Calculated properties

BiSb in R3m, (11-20) surface plane, 6.7 Å thick / PBEsol / ionization potential (IP): 4.55 eV